Computed values

Al3CuNi (P3m1) | PBEsol (remark: without LO-TO splitting) | maximum zone-center phonon frequency (no LO-TO splitting) 386 cm⁻¹
FeLiCs4Br8 (P4/mmm), neutral vacancy on the cesium sublattice (V_Cs), 28-atom cell | PBE0 (remark: doubtful) | total magnetic moment per cell 7 Bohr magnetons
VS2 (P63/mmc) | SevenNet-0 (machine-learned potential) (remark: doubtful: it includes the strain energy of another functional's geometry) | E_form -0.81 eV per atom
(010) Pt3Ge surface (C2/m), 7.8 Å film | PBEsol | mean density of states in a window of roughly ±0.2 eV centred on EF 0.678 states/eV per atom
(010) GeC5Si2 surface (Cm), 6.0 Å film | r2SCAN | conduction band minimum below the vacuum level 4.71 eV
KRb3Bi8 (P-4m2) | PET-MAD-S 1.6 (machine-learned potential) | GH 10.69 GPa | Hill Young's modulus EH 28.58 GPa | highest phonon frequency at q = 0 for the cell used in the calculation 104.6 cm⁻¹ | Poisson's ratio (Voigt–Reuss–Hill average) 0.336 | polycrystalline longitudinal elastic wave velocity vl 2.423 km/s | shear sound speed (polycrystalline) 1.203 km/s
Sn3PtS7Se (R3m), P substituting for Se, 1 in 4 | PBEsol | total magnetic moment per cell 1 Bohr magnetons | largest single-site spin moment (m_max) 0.304 Bohr magnetons
RbO3Br (R3m), (11-20) surface, 6.1 Å film | PBE0@PBE | calculated smallest direct gap 6.846 eV
(11-20) NiTeSe surface (P3m1), 3.7 Å film | revPBE | conduction band minimum below the vacuum level 4.39 eV
molybdomenite (PbSeO3), (001)-oriented surface, 19.2 Å film | PW91 (remark: doubtful: the cells may differ in a second way, such as a distortion that only some of them made, so their differences needn't come from the stated change) | conduction band minimum below the vacuum level 2.67 eV
(0001) 4H-Cu surface, 6.3 Å film | PET-OMat-S (machine-learned potential) | surface energy 1.43 J/m²; vs measured: Cu (Fm-3m): mean surface energy = 1.78 J/m²
(001) NiCoB2 surface (P21/m), 5.3 Å film | PBEsol | surface energy 2.61 J/m²